compound, system, functional, remark, result
low-density amorphous structure of InGaZnO₄ at 5.53 grams per cubic centimetre, "Ga atom (bonded to 4 O; 3.66 Å from the defect) at an O vacancy (charge +2; the missing O was bonded to 1 In, 2 Ga and 1 Zn; nearest metals Ga at 2.1 Å, Ga at 2.2 Å, In at 2.5 Å, Zn at 2.8 Å and Ga at 3.7 Å)", r2SCAN, "such values missed their lab check; a learned potential made the glass; the sign means little, as η is near 1", quadrupole coupling C_Q of ⁷¹Ga -19.2 MHz; field-gradient asymmetry η 0.98
the gas-phase dissociative electron attachment e⁻ + MoHF5 → MoHF4 + F⁻, -, B2GP-PLYP-D3(BJ)//ωB97X-D3(BJ), not checked against measurements, thermochemical threshold energy at 0 K 0.04 eV
"Si(111), with one Cl on each top Si atom", "C atom (in C2H6In; bonded to 3 H and In; one of 2 alike) of reacted InMe3 (split into C2H6ClIn (with Cl from the slab, with no bond to the surface) and CH3 (on Si)), coverage 0.87 per nm²", r2SCAN on r2SCAN+rVV10 geometries, other products may be lower, "Bader charge of C (ground state) -0.41 e; Bader charge of C (with the core hole, counting its charge) -1.20 e; adsorbate's gain of Bader electrons with the core hole (which overstates the charge transfer) 0.16"
a-In–Ga–Zn–O with cation ratio In:Ga:Zn = 2:3:1, "O vacancy (charge +1; the missing O was bonded to 1 In and 2 Ga; nearest metals Ga at 1.8 Å, In at 1.9 Å, Ga at 2.8 Å, Ga at 3.2 Å and Ga at 3.6 Å)", r2SCAN, not checked against measurements; a learned potential made the glass; this form is never the stable one in HSE06, "standard deviation of the whole ESR pattern from In, Ga and H hyperfine splittings 201.9 mT; standard deviation of the whole ESR pattern from In, Ga and H hyperfine splittings (without the nucleus that adds most) 43.8 mT; participation ratio of the spin (as a share of a cell of about 170 atoms) 0.047"